Simulation summary

We ran scalar-relativistic r2SCAN on a pair of neutral Na and La atoms in vacuum (best candidate found for the electronic ground state) and found that its HOMO eigenvalue at an interatomic distance of 0.2 Å is -2.50 eV, its HOMO eigenvalue at an interatomic distance of 0.25 Å is -2.46 eV, its HOMO eigenvalue at an interatomic distance of 0.3 Å is -2.33 eV, its HOMO eigenvalue at an interatomic distance of 0.35 Å is -2.50 eV, its HOMO eigenvalue at an interatomic distance of 0.4 Å is -2.72 eV and its HOMO eigenvalue at an interatomic distance of 0.45 Å is -2.79 eV.
We ran scalar-relativistic r2SCAN on a pair of neutral He and F atoms in vacuum (best candidate found for the electronic ground state) and found that its HOMO eigenvalue at an interatomic distance of 0.05 Å is -2.99 eV, its HOMO eigenvalue at an interatomic distance of 0.07 Å is -2.93 eV, its HOMO eigenvalue at an interatomic distance of 0.1 Å is -2.87 eV, its HOMO eigenvalue at an interatomic distance of 0.125 Å is -2.83 eV, its HOMO eigenvalue at an interatomic distance of 0.15 Å is -2.81 eV and its HOMO eigenvalue at an interatomic distance of 0.2 Å is -2.84 eV.